H_fcc/Ru(0001) at θ_H = 1, surface Ru atom (bonded to 2 H and 9 Ru; level with the adsorbate-free surface's top heavy atom; one of 3 alike) beside reacted ZrCp(NMe2)3 (turned into C11H24N3Zr (with H from the slab, with no bond to the surface)), adsorption density 0.99 nm⁻² by r2SCAN+rVV10 (remark: other products may be lower) => shortest bond length Ru-H 1.87 Å, longest bond length Ru-H 1.88 Å, shortest bond length Ru-Ru 2.59 Å, longest bond length Ru-Ru 2.72 Å